Computed values

Calculations on monoclinic C6H16ClIN2Zn [C2/c] with rVV10 (remark: without LO-TO splitting) yield a top zone-centre optical mode of 3065 cm-1.

Calculations on monoclinic AsNa2O4Y [P2/m] with MACE-MPA-0 (machine-learned potential) (remark: without LO-TO splitting) yield a top zone-centre optical mode of 487 cm-1.

Calculations on trigonal BeHg2SeTe2 [P3m1] with PET-OMat-S (machine-learned potential) (remark: without LO-TO splitting) yield a top zone-centre optical mode of 463 cm-1.

With DFT-PBEsol, we obtain for tetragonal Pd3Pt2 [I4/mmm] (remark: without LO-TO splitting) a top zone-centre optical mode of 213 cm-1.

Calculations on Ti3VRu4 [P4/mmm] with MACE-MPA-0 (machine-learned potential) (remark: without LO-TO splitting) yield a top zone-centre optical mode of 345 cm-1.

With DFT-PBEsol, we obtain for CoNi2Ga [P4/mmm] (-1% biaxial strain in the (001) plane) (remark: without LO-TO splitting) a top zone-centre optical mode of 293 cm-1.

Calculations on tetragonal CdGeRb2Se4 [I-4] with PET-MAD-S 1.6 (machine-learned potential) (remark: without LO-TO splitting) yield a top zone-centre optical mode of 265 cm-1.

With PET-OMat-S (machine-learned potential), we obtain for tetragonal CoV2 [I4/mcm] (remark: without LO-TO splitting) a top zone-centre optical mode of 372 cm-1.

With PET-OMat-S (machine-learned potential), we obtain for trigonal AlCoNi [P3m1] (remark: without LO-TO splitting) a top zone-centre optical mode of 373 cm-1.

Calculations on AuCu2InSn4 [P-3m1] with DFT-PBEsol (remark: without LO-TO splitting) yield a top zone-centre optical mode of 188 cm-1.

With PET-OMat-S (machine-learned potential), we obtain for monoclinic Ag2GeMgSe3Te [Cm] (remark: without LO-TO splitting) a top zone-centre optical mode of 261 cm-1.

With PET-OMAD-S (machine-learned potential), we obtain for monoclinic AlBGaSb3 [Cm] (remark: without LO-TO splitting) a top zone-centre optical mode of 530 cm-1.

With MACE-MPA-0 (machine-learned potential), we obtain for Y3Au [Cmcm] (remark: without LO-TO splitting) a top zone-centre optical mode of 127 cm-1.

Calculations on orthorhombic NbO8Zr3 [Pmm2] with MACE-MPA-0 (machine-learned potential) (remark: without LO-TO splitting) yield a top zone-centre optical mode of 650 cm-1.

Calculations on tetragonal Fe3Mn2Ni3Pd2 [P4/mmm] with PET-OMat-S (machine-learned potential) (remark: without LO-TO splitting) yield a top zone-centre optical mode of 263 cm-1.

Calculations on LiH3N3C3S3Cl [R3m] with DFT-PBEsol (remark: without LO-TO splitting) yield a top zone-centre optical mode of 3239 cm-1.

Calculations on tetragonal AlPt5Ti4 [P4/mmm] with PET-OMat-S (machine-learned potential) (remark: without LO-TO splitting) yield a top zone-centre optical mode of 326 cm-1.

Calculations on tetragonal Hg5SeTe4 [I-4m2] with Stillinger-Weber (force field) (remark: without LO-TO splitting) yield a top zone-centre optical mode of 201 cm-1.

Calculations on orthorhombic HgSeSn2Te2 [Imm2] with PET-MAD-S 1.6 (machine-learned potential) (remark: without LO-TO splitting) yield a top zone-centre optical mode of 118 cm-1.

Calculations on trigonal CdMg5SSe5 [P3m1] with DFT-r2SCAN (remark: without LO-TO splitting) yield a top zone-centre optical mode of 371 cm-1.

Calculations on orthorhombic Cu3Rh5 [Cmmm] with DFT-PBEsol (remark: without LO-TO splitting) yield a top zone-centre optical mode of 251 cm-1.

Calculations on tetragonal Ga2GeTe4 [I-4m2] with PET-OMAD-S (machine-learned potential) (remark: without LO-TO splitting) yield a top zone-centre optical mode of 192 cm-1.

With DFT-PBEsol, we obtain for V5InC2 [Immm] (remark: without LO-TO splitting) a top zone-centre optical mode of 646 cm-1.

Calculations on SrNb2O6 [Pmma] with MACE-MPA-0 (machine-learned potential) (remark: without LO-TO splitting) yield a top zone-centre optical mode of 818 cm-1.